{"compound": "Zr₄CoNiPt₂", "space_group": "Pm", "method": "AM05", "remark": "doubtful: it includes the strain energy of another functional's geometry", "energy of mixing from Zr2CoPt and Zr2NiPt in the Pmc21 structure [meV/atom]": -4.492}